Relaxed structures from a DFT study of these cases:
- W on Ga's site with added H near the interface of amorphous Al2O3 on β-Ga2O3(-201)
- W on Ga's site near the interface of amorphous Al2O3 on β-Ga2O3(-201)

They can include metastable forms and reference structures, such as a clean host or a free molecule. Learned potentials proposed many of the starting structures, and made any amorphous part.

A periodic cell (Al48Ga59HO162W, charge +3, net moment 1 μB), relaxed in r2SCAN:
271
Lattice="10.5862 0 0 0.3246 10.5813 0 0 0 25.3893" pbc="T T T"
Al 0.48 9.943 0
Ga 5.997 8.668 0.105
Ga 3.704 6.654 0.173
Ga 9.909 2.271 0.311
Ga 7.864 0.129 0.394
Ga 1.702 4.262 0.366
O 3.385 4.857 0.839
O 5.461 6.937 0.809
O 1.008 2.713 1.099
O 6.242 3.997 1.137
O 0.4 5.52 1.08
O 7.611 9.083 1.067
O 4.793 9.911 1.107
O 9.623 0.474 1.187
O 3.912 1.897 1.204
O 8.396 6.129 1.159
O 6.69 1.395 1.285
O 2.645 7.66 1.296
O 10.509 8.492 1.315
O 1.873 10.426 1.302
O 8.868 3.37 1.44
Ga 4.385 3.731 2.016
Ga 6.492 5.865 1.988
Ga 2.109 1.589 2.149
Ga 3.243 9.254 2.114
Ga 1.046 7.178 2.199
Ga 8.713 8.016 2.163
Ga 5.136 0.748 2.341
Ga 7.313 2.872 2.443
Ga 9.405 4.94 2.451
Ga 10.876 10.111 2.608
O 4.977 5.26 3.131
O 3.353 0.364 3.221
O 2.834 3.148 3.196
O 7.155 7.335 3.181
O 5.538 2.497 3.3
O 7.683 4.625 3.341
O 9.911 6.706 3.253
O 2.076 6.037 3.427
O 1.526 8.839 3.41
O 0.691 1.068 3.519
O 4.29 8.19 3.467
O 9.308 9.421 3.476
O 8.342 1.766 3.635
O 10.522 3.937 3.611
O 6.46 10.257 3.561
Ga 1.679 4.338 3.91
Ga 3.811 6.466 3.864
Ga 6.015 8.517 3.985
Ga 7.834 0.079 4.12
Ga 10.037 2.248 4.131
Ga 3.207 0.51 5.006
Ga 5.448 2.598 5.119
Ga 9.749 6.903 5.1
Ga 7.559 4.788 5.163
Ga 1.386 8.967 5.229
O 4.853 0.97 5.73
O 9.262 5.224 5.724
O 0.858 7.28 5.724
O 7.08 3.105 5.764
O 3.668 6.521 5.835
O 3.086 9.478 5.799
O 1.599 4.424 5.88
O 5.832 8.716 5.917
O 7.706 0.259 5.982
O 2.103 1.672 6.008
O 9.904 2.407 6.013
O 4.287 3.779 6
O 6.426 5.974 5.961
O 8.606 8.061 5.963
O 10.798 10.156 6.002
Ga 4.114 8.154 6.784
Ga 6.323 10.476 6.891
Ga 0.413 1.09 7.04
Ga 8.091 2.021 7.005
W 2.678 3.254 6.958
Ga 10.168 4.15 7.003
Ga 4.936 5.393 6.994
Ga 1.875 6.286 6.962
Ga 7.085 7.488 6.994
Ga 9.238 9.565 7.008
H 3.954 10.226 7.135
O 2.557 7.788 7.917
O 4.564 10.062 7.89
O 9.29 0.77 8.017
O 6.51 1.432 7.964
O 0.941 2.867 7.999
O 8.709 3.546 8.042
O 3.133 5.011 7.98
O 0.364 5.619 7.959
O 5.278 7.141 7.983
O 7.407 9.24 7.997
O 1.556 0.062 8.213
O 3.703 2.24 8.241
O 5.913 4.294 8.225
O 8.12 6.399 8.209
O 10.308 8.488 8.201
Ga 9.804 6.829 8.82
Ga 1.404 8.942 8.802
Ga 5.487 2.628 8.871
Ga 7.586 4.767 8.856
Ga 3.128 0.591 8.961
Ga 9.17 0.932 9.903
Ga 0.754 3.074 9.928
Ga 2.965 5.17 9.921
Ga 5.147 7.284 9.887
Ga 7.325 9.387 9.894
O 0.312 1.357 10.376
O 2.491 3.459 10.369
O 4.673 5.593 10.404
O 6.859 7.687 10.395
O 9.035 9.808 10.381
O 5.802 0.027 10.571
O 7.989 2.146 10.604
O 10.169 4.289 10.595
O 1.794 6.386 10.614
O 3.976 8.51 10.575
O 1.25 9.122 10.636
O 3.096 0.692 10.729
O 5.262 2.783 10.678
O 7.446 4.912 10.691
O 9.659 7.01 10.658
Ga 1.311 0.311 11.71
Ga 6.456 1.549 11.691
Ga 8.634 3.686 11.69
Ga 5.684 4.561 11.747
Ga 0.231 5.807 11.713
Ga 7.867 6.655 11.734
Ga 2.431 7.909 11.679
Ga 10.064 8.754 11.676
Ga 4.635 10.002 11.696
Ga 3.506 2.452 11.751
O 8.51 8.197 12.649
O 10.663 10.309 12.621
O 4.718 1.19 12.737
O 1.939 1.86 12.652
O 6.907 3.311 12.743
O 4.098 4.01 12.658
O 6.298 6.1 12.697
O 2.859 9.632 12.683
O 7.514 0.44 12.8
O 9.709 2.583 12.789
O 1.299 4.693 12.802
O 9.101 5.432 12.766
O 0.677 7.556 12.779
O 5.693 8.906 12.811
O 3.461 6.863 12.905
Ga 9.188 0.926 13.377
Ga 0.782 3.051 13.43
Ga 7.363 9.361 13.45
Ga 2.936 5.195 13.484
Ga 5.14 7.291 13.5
Al 2.781 9.744 14.472
Al 4.663 1.212 14.564
Al 6.876 3.397 14.566
Al 9.12 5.516 14.612
Al 0.552 7.657 14.625
O 4.449 10.145 14.925
O 6.297 1.765 14.984
O 8.546 3.884 15.048
O 1.282 0.278 15.127
O 10.767 5.978 15.091
O 9.069 0.996 15.191
O 0.723 2.954 15.236
O 5.651 4.553 15.202
O 2.159 8.242 15.165
O 3.511 2.326 15.347
O 2.864 5.069 15.272
O 7.989 6.7 15.3
O 5.309 7.386 15.325
O 7.252 9.505 15.267
O 9.967 8.773 15.391
Al 6.42 6.091 15.943
Al 1.839 1.737 16.021
Al 7.287 0.7 16.14
Al 4.053 3.909 16.106
Al 9.622 2.757 16.232
Al 5.545 9.065 16.186
Al 10.482 10.369 16.185
Al 8.447 8.307 16.439
Al 1.341 5.16 16.461
O 5.619 0.154 17.042
O 7.953 2.292 17.039
Al 2.331 8.316 16.99
O 0.097 1.394 17.121
O 10.452 4.196 17.189
O 8.706 10.219 17.244
O 1.48 6.789 17.333
O 6.733 8.084 17.336
O 3.939 9.065 17.261
O 2.636 4.172 17.426
O 6.936 5.245 17.389
O 1.029 9.477 17.44
O 2.595 1.052 17.544
O 5.088 3.518 17.655
O 9.297 7.193 17.694
Al 4.079 0.157 17.924
Al 6.965 3.406 18.098
Al 1.069 0.441 18.285
Al 8.215 5.93 18.365
Al 3.805 4.112 18.72
Al 0.311 7.408 18.684
Al 7.783 0.518 18.845
Al 10.203 4.091 18.925
O 8.452 4.242 18.999
Al 6.62 8.253 19.117
O 6.622 1.897 19.156
O 10.69 5.738 19.548
O 2.105 7.9 19.6
O 4.366 0.435 19.669
O 4.175 5.556 19.655
O 7.48 6.791 19.718
O 4.921 8.327 19.718
O 7.536 9.614 19.72
O 0.46 2.852 19.846
O 1.167 0.16 19.95
O 9.139 0.668 19.904
O 10.301 8.572 19.919
O 3.493 2.928 19.992
Al 3.602 7.166 20.111
Al 5.212 2.052 20.267
Al 1.941 3.05 20.796
Al 1.237 9.093 20.832
Al 4.41 9.7 20.79
Al 10.535 1.258 20.893
O 5.823 3.711 20.949
Al 9.062 9.58 20.86
Al 5.039 5.291 21.319
Al 0.337 5.811 21.29
Al 7.995 6.474 21.385
O 1.671 4.643 21.649
O 9.259 5.227 21.844
O 4.083 6.845 21.803
O 2.911 9.407 21.759
O 1.579 1.806 21.934
O 8.655 8.01 21.915
O 10.61 10.222 21.928
O 5.414 1.466 21.971
O 0.925 7.306 21.994
O 6.415 6.226 22.072
O 5.523 9.306 22.104
O 9.51 2.194 22.24
O 8.153 10.512 22.339
Al 6.165 0.054 22.734
Al 5.629 3.135 22.728
O 4.312 4.403 22.761
Al 5.49 7.619 22.811
Al 8.918 3.729 22.879
Al 2.666 4.748 23.131
Al 9.276 0.631 23.193
O 7.218 3.703 23.469
Al 3.117 9.384 23.537
Al 1.754 1.702 23.645
Al 8.634 8.294 23.65
Al 0.987 7.356 23.72
O 6.93 7.951 23.995
O 3.065 0.509 24.088
O 2.088 3.387 24.126
O 2.18 6.087 24.232
O 9.874 7.044 24.241
O 4.271 8.118 24.2
O 1.545 8.93 24.271
O 0.258 1.025 24.364
O 5.294 2.425 24.391
O 9.771 4.123 24.424
O 9.421 9.725 24.419
O 6.214 10.494 24.505
O 8.275 1.678 24.691
Al 4.503 0.982 25.082
Al 6.849 2.886 25.09
Al 9.588 5.657 25.277

A periodic cell (Al48Ga59HO162W, charge +1, net moment 3 μB), relaxed in r2SCAN:
271
Lattice="10.5862 0 0 0.3246 10.5813 0 0 0 25.3893" pbc="T T T"
Al 0.464 9.94 0.013
Ga 5.973 8.68 0.113
Ga 3.682 6.659 0.198
Ga 9.883 2.26 0.329
Ga 7.834 0.14 0.404
Ga 1.686 4.245 0.414
O 3.373 4.86 0.821
O 5.449 6.941 0.784
O 0.985 2.685 1.084
O 0.394 5.519 1.066
O 7.594 9.087 1.052
O 4.768 9.948 1.103
O 9.597 0.471 1.172
O 3.881 1.913 1.229
O 6.206 4.011 1.154
O 8.386 6.135 1.153
O 6.655 1.419 1.269
O 2.615 7.69 1.273
O 10.49 8.493 1.302
O 1.857 10.433 1.305
O 8.816 3.384 1.401
Ga 6.458 5.879 2.007
Ga 4.339 3.761 2.065
Ga 3.218 9.269 2.146
Ga 2.08 1.605 2.209
Ga 1.042 7.184 2.221
Ga 8.696 8.018 2.166
Ga 5.084 0.779 2.386
Ga 7.28 2.888 2.462
Ga 9.383 4.942 2.459
Ga 10.847 10.111 2.612
O 4.945 5.3 3.125
O 2.773 3.203 3.178
O 9.899 6.71 3.247
O 7.13 7.354 3.155
O 3.333 0.388 3.286
O 5.509 2.508 3.322
O 7.666 4.63 3.346
O 2.077 6.043 3.418
O 4.295 8.191 3.411
O 1.498 8.836 3.394
O 9.267 9.436 3.45
O 0.639 1.071 3.482
O 8.329 1.759 3.594
O 10.514 3.926 3.565
O 6.426 10.283 3.57
Ga 3.794 6.495 3.942
Ga 1.65 4.371 4.031
Ga 5.997 8.53 3.998
Ga 7.806 0.091 4.136
Ga 10.016 2.256 4.14
Ga 3.163 0.503 5.112
Ga 5.404 2.679 5.147
Ga 9.752 6.888 5.108
Ga 7.562 4.769 5.188
Ga 1.386 8.96 5.229
O 7.088 3.078 5.744
O 9.255 5.221 5.723
O 0.838 7.298 5.735
O 3.077 9.425 5.743
O 4.811 1.05 5.868
O 4.306 3.906 5.919
O 1.436 4.56 5.906
O 6.435 5.971 5.947
O 3.68 6.628 5.854
O 8.613 8.053 5.944
O 5.883 8.716 5.892
O 7.688 0.243 5.983
O 2.005 1.637 5.963
O 9.857 2.385 5.988
O 10.788 10.147 5.986
Ga 4.112 8.325 6.909
Ga 0.468 1.095 7.008
Ga 8.13 2.015 6.984
W 2.64 3.304 6.999
Ga 10.236 4.162 6.988
Ga 4.896 5.419 6.956
Ga 1.882 6.29 6.957
Ga 7.083 7.476 6.966
Ga 9.247 9.562 6.99
Ga 6.323 10.406 6.959
H 4.325 1.557 7.185
O 9.323 0.754 8.006
O 6.606 1.393 8.003
O 0.822 2.866 8
O 8.709 3.566 8.014
O 3.145 5.123 7.984
O 0.358 5.652 8.015
O 5.305 7.119 7.977
O 2.536 7.803 7.956
O 7.489 9.204 8.003
O 4.764 9.828 7.976
O 3.947 1.947 8.074
O 1.567 0.049 8.242
O 5.901 4.29 8.232
O 8.101 6.415 8.223
O 10.275 8.505 8.227
Ga 7.582 4.768 8.821
Ga 9.789 6.835 8.816
Ga 1.371 8.949 8.79
Ga 3.267 0.316 8.858
Ga 5.577 2.607 8.876
Ga 5.172 7.271 9.847
Ga 9.184 0.916 9.867
Ga 0.778 3.042 9.871
Ga 2.989 5.169 9.868
Ga 7.349 9.369 9.874
O 2.539 3.427 10.287
O 0.301 1.351 10.41
O 4.682 5.599 10.434
O 6.864 7.688 10.427
O 9.041 9.812 10.422
O 5.85 0.007 10.604
O 3.128 0.647 10.646
O 8.011 2.126 10.613
O 10.214 4.247 10.628
O 3.999 8.475 10.595
O 1.254 9.095 10.645
O 5.288 2.767 10.673
O 7.468 4.898 10.683
O 1.825 6.346 10.657
O 9.667 6.994 10.672
Ga 1.338 0.284 11.649
Ga 6.481 1.529 11.688
Ga 3.524 2.424 11.671
Ga 8.662 3.663 11.666
Ga 5.699 4.55 11.727
Ga 0.255 5.776 11.698
Ga 7.889 6.638 11.723
Ga 2.454 7.882 11.668
Ga 10.083 8.739 11.678
Ga 4.649 9.991 11.669
O 1.972 1.833 12.616
O 4.112 3.974 12.643
O 10.704 10.286 12.642
O 4.727 1.177 12.723
O 6.921 3.297 12.74
O 6.325 6.075 12.716
O 8.53 8.176 12.672
O 2.878 9.62 12.673
O 7.526 0.439 12.836
O 9.71 2.577 12.821
O 1.311 4.672 12.822
O 9.117 5.414 12.773
O 0.689 7.537 12.787
O 5.694 8.907 12.832
O 3.469 6.853 12.935
Ga 9.219 0.903 13.366
Ga 0.81 3.013 13.401
Ga 7.374 9.348 13.436
Ga 2.96 5.166 13.464
Ga 5.159 7.276 13.483
Al 2.79 9.737 14.45
Al 4.666 1.21 14.536
Al 6.884 3.384 14.547
Al 9.134 5.5 14.603
Al 0.561 7.646 14.61
O 4.452 10.148 14.935
O 6.297 1.759 14.993
O 1.294 0.262 15.135
O 8.545 3.876 15.067
O 0.189 5.972 15.104
O 9.082 0.988 15.192
O 0.735 2.93 15.221
O 5.661 4.537 15.204
O 2.165 8.239 15.162
O 3.52 2.316 15.35
O 2.877 5.056 15.265
O 8.006 6.684 15.311
O 5.326 7.376 15.321
O 7.262 9.494 15.265
O 9.982 8.761 15.397
Al 6.43 6.076 15.929
Al 1.85 1.725 16.015
Al 7.3 0.683 16.125
Al 4.06 3.901 16.1
Al 9.635 2.74 16.219
Al 5.557 9.057 16.176
Al 10.494 10.359 16.181
Al 1.353 5.157 16.448
Al 8.457 8.298 16.433
Al 2.338 8.313 16.975
O 5.637 0.138 17.055
O 0.108 1.384 17.122
O 7.965 2.267 17.057
O 10.469 4.181 17.184
O 8.719 10.207 17.239
O 1.496 6.785 17.338
O 6.743 8.081 17.339
O 3.947 9.055 17.259
O 2.643 4.17 17.425
O 6.931 5.244 17.392
O 1.038 9.468 17.447
O 2.604 1.043 17.546
O 5.09 3.513 17.66
O 9.306 7.189 17.7
Al 4.089 0.148 17.921
Al 6.97 3.402 18.094
Al 1.076 0.435 18.288
Al 8.21 5.936 18.364
Al 3.806 4.111 18.721
Al 0.321 7.413 18.688
Al 7.788 0.53 18.827
Al 10.212 4.096 18.919
O 8.459 4.247 18.989
Al 6.622 8.262 19.115
O 6.62 1.906 19.164
O 10.699 5.74 19.551
O 2.101 7.902 19.612
O 4.365 0.438 19.668
O 4.172 5.557 19.656
O 7.477 6.797 19.719
O 4.919 8.333 19.712
O 7.539 9.625 19.709
O 9.141 0.68 19.891
O 0.463 2.862 19.851
O 10.297 8.578 19.918
O 1.166 0.165 19.954
O 3.487 2.932 19.997
Al 3.603 7.169 20.111
Al 5.211 2.059 20.277
Al 1.938 3.059 20.813
Al 1.229 9.096 20.843
Al 4.408 9.706 20.794
Al 10.527 1.267 20.899
Al 9.055 9.595 20.862
O 5.815 3.714 20.963
Al 5.03 5.293 21.332
Al 0.327 5.815 21.298
Al 7.986 6.486 21.391
O 1.664 4.651 21.662
O 9.243 5.232 21.836
O 4.083 6.854 21.799
O 2.909 9.417 21.764
O 1.57 1.815 21.948
O 8.644 8.024 21.918
O 10.598 10.231 21.921
O 5.397 1.47 21.976
O 0.907 7.318 21.994
O 6.407 6.233 22.075
O 5.535 9.311 22.089
O 9.495 2.203 22.234
O 8.141 10.537 22.32
Al 6.157 0.062 22.742
Al 5.611 3.133 22.753
O 4.294 4.405 22.763
Al 5.482 7.633 22.82
Al 8.896 3.732 22.888
Al 9.259 0.64 23.204
Al 2.651 4.754 23.157
O 7.197 3.704 23.485
Al 3.103 9.401 23.55
Al 1.739 1.712 23.668
Al 0.978 7.365 23.726
Al 8.625 8.289 23.663
O 6.919 7.958 23.992
O 3.054 0.523 24.097
O 2.066 3.399 24.142
O 2.186 6.119 24.215
O 9.864 7.039 24.235
O 4.266 8.146 24.19
O 1.526 8.945 24.259
O 0.238 1.024 24.356
O 5.275 2.42 24.405
O 9.759 4.136 24.408
O 9.408 9.724 24.405
O 6.199 10.495 24.502
O 8.257 1.671 24.677
Al 4.488 0.976 25.127
Al 6.826 2.885 25.13
Al 9.58 5.655 25.284

A periodic cell (Al48Ga59HO162W, net moment 2 μB), relaxed in r2SCAN:
271
Lattice="10.5862 0 0 0.3246 10.5813 0 0 0 25.3893" pbc="T T T"
Al 0.466 9.912 0
Ga 3.708 6.682 0.14
Ga 6.01 8.656 0.125
Ga 9.85 2.254 0.283
Ga 7.852 0.112 0.408
O 3.534 4.867 0.603
Ga 1.831 4.11 0.686
O 5.485 6.944 0.787
O 0.933 2.531 0.999
O 7.636 9.051 1.043
O 6.264 4.003 1.12
O 0.462 5.437 1.115
O 4.8 9.893 1.086
O 9.605 0.428 1.159
O 3.947 1.854 1.153
O 8.449 6.117 1.173
O 6.697 1.411 1.269
O 2.65 7.634 1.309
O 10.519 8.45 1.317
O 1.871 10.371 1.275
O 8.846 3.365 1.429
Ga 4.444 3.792 1.921
Ga 6.504 5.898 2.014
Ga 2.095 1.527 2.097
Ga 3.25 9.233 2.143
Ga 8.735 7.99 2.175
Ga 1.083 7.129 2.276
Ga 5.109 0.777 2.354
Ga 7.312 2.879 2.476
Ga 9.441 4.905 2.502
O 2.637 3.425 2.555
Ga 10.862 10.07 2.6
O 4.965 5.303 3.09
O 3.341 0.393 3.197
O 7.154 7.359 3.172
O 5.495 2.541 3.293
O 7.687 4.635 3.347
O 9.929 6.693 3.271
O 4.297 8.187 3.447
O 1.518 8.811 3.411
O 0.68 1.012 3.495
O 2.093 5.96 3.488
O 9.289 9.423 3.474
O 6.468 10.265 3.513
O 8.361 1.752 3.62
O 10.567 3.872 3.597
Ga 3.799 6.475 3.942
Ga 1.764 4.183 4.044
Ga 6.004 8.54 4.005
Ga 7.817 0.086 4.152
Ga 10.062 2.209 4.17
Ga 3.173 0.733 5.013
O 2.502 2.526 4.962
Ga 5.397 2.698 5.148
Ga 9.774 6.927 5.127
Ga 7.557 4.816 5.188
Ga 1.389 9.054 5.24
O 4.872 1.027 5.711
O 7.096 3.116 5.726
O 9.256 5.256 5.723
O 0.846 7.38 5.759
O 3.033 9.675 5.757
O 1.441 4.581 5.947
O 6.416 6.01 5.945
O 3.668 6.674 5.866
O 5.849 8.754 5.895
O 7.685 0.285 6
O 9.927 2.391 6.033
O 4.328 3.922 5.994
O 8.602 8.084 5.953
O 10.787 10.226 6.043
H 2.087 1.446 6.726
W 2.608 3.148 6.881
Ga 1.886 6.288 6.93
Ga 4.08 8.432 6.881
Ga 6.232 10.527 6.949
Ga 8.086 2.064 7.003
Ga 10.251 4.215 6.991
Ga 4.876 5.458 6.98
Ga 7.046 7.529 6.967
Ga 9.208 9.599 6.999
Ga 0.392 1.132 7.183
O 2.531 7.828 7.93
O 6.536 1.478 7.995
O 8.71 3.61 8.003
O 3.081 5.008 7.97
O 0.337 5.716 8.015
O 5.263 7.167 7.975
O 7.442 9.263 7.994
O 4.711 9.914 7.98
O 9.265 0.81 8.062
O 0.846 2.954 8.066
O 5.889 4.358 8.246
O 8.069 6.457 8.229
O 3.735 2.181 8.286
O 10.246 8.557 8.25
O 1.502 0.065 8.351
Ga 3.237 0.479 8.818
Ga 5.426 2.676 8.818
Ga 7.572 4.795 8.826
Ga 9.756 6.88 8.815
Ga 1.367 8.936 8.815
Ga 5.143 7.288 9.842
Ga 9.156 0.938 9.925
Ga 0.756 3.08 9.936
Ga 2.952 5.174 9.851
Ga 7.318 9.394 9.858
O 0.274 1.384 10.448
O 2.475 3.492 10.417
O 4.64 5.618 10.43
O 6.834 7.715 10.429
O 9.006 9.828 10.441
O 5.833 0.025 10.613
O 8 2.157 10.648
O 3.975 8.475 10.614
O 3.102 0.658 10.665
O 5.277 2.804 10.675
O 10.172 4.282 10.651
O 7.447 4.927 10.69
O 1.8 6.366 10.654
O 9.639 7.018 10.679
O 1.226 9.093 10.669
Ga 4.623 10.004 11.649
Ga 1.333 0.295 11.657
Ga 6.454 1.557 11.672
Ga 3.513 2.435 11.683
Ga 8.631 3.696 11.697
Ga 5.671 4.561 11.714
Ga 0.233 5.801 11.707
Ga 7.86 6.661 11.721
Ga 2.436 7.89 11.678
Ga 10.059 8.754 11.688
O 10.682 10.305 12.647
O 4.717 1.195 12.73
O 1.962 1.837 12.652
O 4.108 3.983 12.676
O 6.295 6.093 12.71
O 8.503 8.194 12.683
O 2.856 9.626 12.686
O 7.501 0.47 12.843
O 9.693 2.603 12.844
O 6.906 3.327 12.756
O 9.09 5.439 12.789
O 0.663 7.544 12.801
O 5.663 8.93 12.839
O 1.28 4.699 12.851
O 3.442 6.865 12.953
Ga 9.197 0.925 13.368
Ga 0.8 3.027 13.412
Ga 7.346 9.376 13.428
Ga 2.945 5.172 13.469
Ga 5.137 7.293 13.481
Al 4.652 1.225 14.536
Al 2.774 9.747 14.457
Al 6.866 3.402 14.556
Al 9.117 5.511 14.612
Al 0.549 7.65 14.62
O 4.435 10.165 14.946
O 6.281 1.776 15.008
O 1.278 0.271 15.146
O 8.528 3.889 15.084
O 10.757 5.979 15.121
O 9.07 0.997 15.198
O 0.724 2.945 15.236
O 5.646 4.553 15.222
O 2.151 8.248 15.172
O 2.863 5.065 15.274
O 7.992 6.694 15.324
O 5.313 7.39 15.322
O 7.247 9.508 15.263
O 3.508 2.326 15.359
O 9.971 8.766 15.405
Al 6.415 6.093 15.945
Al 1.839 1.735 16.023
Al 7.288 0.689 16.128
Al 4.047 3.91 16.107
Al 9.622 2.748 16.228
Al 5.547 9.068 16.173
Al 10.486 10.368 16.182
Al 8.45 8.301 16.435
Al 1.339 5.156 16.451
Al 2.326 8.317 16.985
O 5.627 0.14 17.062
O 0.096 1.393 17.131
O 7.957 2.271 17.067
O 10.458 4.185 17.2
O 8.709 10.209 17.239
O 1.487 6.784 17.34
O 6.737 8.079 17.337
O 3.936 9.058 17.261
O 2.631 4.167 17.43
O 6.92 5.246 17.403
O 1.03 9.477 17.448
O 2.593 1.048 17.55
O 5.079 3.511 17.671
O 9.301 7.183 17.704
Al 4.077 0.148 17.921
Al 6.96 3.402 18.104
Al 1.065 0.44 18.294
Al 8.207 5.931 18.368
Al 3.789 4.102 18.73
Al 0.319 7.399 18.695
Al 7.793 0.532 18.829
Al 10.212 4.092 18.936
O 8.457 4.246 18.999
Al 6.625 8.262 19.114
O 6.619 1.901 19.169
O 10.713 5.73 19.567
O 2.104 7.902 19.599
O 4.36 0.437 19.665
O 4.152 5.552 19.657
O 7.478 6.798 19.722
O 4.921 8.336 19.698
O 7.545 9.622 19.706
O 9.158 0.68 19.876
O 0.472 2.867 19.872
O 10.295 8.575 19.906
O 1.177 0.162 19.958
O 3.473 2.926 20.006
Al 3.606 7.173 20.107
Al 5.202 2.054 20.272
Al 1.229 9.084 20.841
Al 4.415 9.702 20.792
Al 10.539 1.261 20.903
Al 1.94 3.065 20.855
Al 9.061 9.584 20.861
O 5.802 3.712 20.951
Al 5.009 5.287 21.34
Al 0.34 5.798 21.319
Al 7.987 6.469 21.393
O 1.657 4.635 21.729
O 9.248 5.217 21.836
O 4.106 6.865 21.784
O 2.917 9.403 21.754
O 8.65 8.005 21.926
O 10.605 10.211 21.904
O 5.402 1.456 21.962
O 1.576 1.808 21.973
O 0.896 7.328 21.973
O 6.409 6.21 22.074
O 5.554 9.302 22.076
O 9.501 2.186 22.227
O 8.157 10.54 22.291
Al 6.179 0.053 22.726
Al 5.609 3.125 22.741
O 4.275 4.383 22.756
Al 5.497 7.625 22.814
Al 8.898 3.714 22.881
Al 9.277 0.608 23.193
Al 2.644 4.707 23.26
O 7.201 3.681 23.46
Al 3.104 9.383 23.541
Al 1.736 1.703 23.701
Al 0.992 7.352 23.708
Al 8.643 8.229 23.68
O 6.929 7.933 23.987
O 3.065 0.497 24.081
O 2.079 3.359 24.236
O 2.216 6.165 24.171
O 9.893 6.987 24.243
O 4.279 8.138 24.176
O 1.533 8.928 24.25
O 0.23 0.964 24.317
O 5.3 2.392 24.378
O 9.734 4.089 24.415
O 9.41 9.683 24.388
O 6.235 10.474 24.486
O 8.261 1.643 24.661
Al 4.515 0.936 25.082
Al 6.843 2.86 25.109
Al 9.657 5.599 25.318
